DFT results

1. cyclo[C(CHCH)CHCHCHCH] surface species on rhodium (111): rev-vdW-DF2 shortest bond from adsorbate C to surface Rh 2.01 Å, longest C-C bond length within the adsorbate 1.48 Å